First-principles data

| Compound | Space group | Functional | Result |
|---|---|---|---|
| FrMnFeF₆ | Imma | r2SCAN+U | average atomic basin volume of francium from Bader analysis 42.7 Å3; average atomic basin volume of manganese from Bader analysis 9.6 Å3; average atomic basin volume of iron from Bader analysis 7.2 Å3; average atomic basin volume of fluorine from Bader analysis 15.2 Å3 |
| Sr₂Pd₄AgBi₃ | P-4m2 | r2SCAN+rVV10 | shortest Pd–Bi bond length 2.66 Å; shortest Pd–Ag bond length 2.70 Å; shortest Sr–Pd bond length 3.56 Å |
| SrCaZnN₂ | I4mm | r2SCAN with spin–orbit coupling | spin-orbit-induced spin splitting in the valence band 0.00 meV; spin-splitting energy ΔE (CB) 0.00 meV |
| Ba₄Nb₂O₉ | P6₃/m | r2SCAN shifted to the HSE06 gap | ordinary refractive index at 589 nm 2.01; RI at 589 nm (along c) 1.93 |
| cadmium sulfite (CdSO₃) | R-3 | r2SCAN meta-GGA | compression modulus 58 GPa |
| C₁₄H₁₂O₁₀Pb₂S₂ | P2₁/c | r2SCAN+rVV10 shifted to the HSE06 gap | refractive index n_b at 589 nm 1.89; RI at 589 nm (vibration direction 42° from a) 1.90; principal refractive index at 589 nm (axis inclined 48° to c) 1.92 |
| KZrTe₂ | R3m | r2SCAN+rVV10 | formation energy from the elements -1.16 eV atom⁻¹ |
| Mn₄SiSb₂ | I4/mcm | r2SCAN meta-GGA | density of states at the Fermi level with spin-orbit coupling 0.49 per eV per atom |
| Au₂InSbSe₄ | P1 | r2SCAN+rVV10 | V/N 28.2 Å³/atom |
| Sr₇Mn₄O₁₃ | P2₁/c | HSE06 hybrid DFT | calculated smallest valence-to-conduction band separation at the same k-point 3.65 eV |
| HfFeSi | Pnma | r2SCAN meta-GGA | average atomic basin volume of hafnium from Bader analysis 13.6 Å3; average atomic basin volume of iron from Bader analysis 13.3 Å3; average atomic basin volume of silicon from Bader analysis 17.8 Å3 |
| VMoB4 | Immm | r2SCAN meta-GGA | V_zz at the V nucleus 1.70 ×10²¹ V/m²; (V_xx − V_yy)/V_zz at the V site 0.90; magnitude of e²qQ/h at the V site 2.13 MHz; maximum vanadium nuclear quadrupole resonance (NQR) frequency 0.417 MHz; V_zz at the Mo nucleus 3.21 ×10²¹ V/m²; (V_xx − V_yy)/V_zz at the Mo site 0.81 |
| RbLaSe₂ | R-3m | GW (G0W0 from r2SCAN) | calculated smallest valence-to-conduction band separation at the same k-point 4.02 eV; Z factor at the valence band edge 0.77; spectral weight of the quasiparticle peak at the CBM 0.80; calculated band gap in the presence of spin-orbit coupling 3.49 eV; calculated minimum direct band gap with spin-orbit coupling 3.90 eV |
| K₄NaCe₃Se₈ | R-3m | HSE06 hybrid DFT | calculated energy gap 1.39 eV |
| V₆Ge₅ | Ibam | r2SCAN meta-GGA | saturation magnetic polarisation J_s 0.072 T; Fermi-level spin polarization 14 % |
| Sc2TiAl | P4/mmm | r2SCAN meta-GGA | reflectance (λ = 450 nm) 46 %; reflectance (λ = 550 nm) 51 %; reflectance (λ = 633 nm) 59 %; reflectance (λ = 650 nm) 59 % |
| Rb₂N₂F | C2/m | r2SCAN meta-GGA | m_e* along a 0.79 m0; b-axis electron effective mass 2.7 m0; effective electron mass along c* 14 m0 |
| Y₆Ru₅Zn | Cmmm | r2SCAN meta-GGA | ħω_p 4.14 eV; Fermi-surface rms average of v_F 5.15 ×10⁵ m/s; figure of merit ρ_0λ 16.2 ×10⁻¹⁶ Ω m²; lowest plasma frequency ω_p 3.97 eV; highest plasma frequency ω_p in any direction 4.36 eV; electrical resistivity times electron mean free path (ρ·λ) for transport along the best axis 14.8 ×10⁻¹⁶ Ω m² |
| Y₇Co₆Sn₂₃ | P-3m1 | r2SCAN meta-GGA | shortest Co–Sn bond length 2.56 Å; shortest Sn–Sn distance 2.89 Å; shortest Y–Sn bond length 3.08 Å |
| LiTl₃Zr₂S₆ | C2/m | r2SCAN meta-GGA | energy above the hull (EAH) 9 meV per atom; crystal binding energy relative to isolated atoms 4.39 eV atom⁻¹; calculated density 5.87 g/cm3; energy of formation including the spin-orbit interaction -1.273 eV atom⁻¹ |
| Na₂Ag₂ThS₄ | C2/m | r2SCAN meta-GGA | V_zz at the Na nucleus 0.93 ×10²¹ V/m²; (V_xx − V_yy)/V_zz at the Na site 0.02; magnitude of e²qQ/h at the Na site 2.33 MHz; maximum sodium nuclear quadrupole resonance (NQR) frequency 1.17 MHz; V_zz at the Ag nucleus -2.67 ×10²¹ V/m²; (V_xx − V_yy)/V_zz at the Ag site 0.83 |
| TiIrS₄ | P2/m | r2SCAN+rVV10 | shortest Ir–S bond length 2.38 Å; shortest Ti–S bond length 2.40 Å |
| Sc₃RuGa₃ | C2/m | r2SCAN meta-GGA | N(E_F) 0.59 per eV per atom |
| EuGdAuTe₃ | P2₁/m | r2SCAN+rVV10 | V/N 30.3 Å³/atom |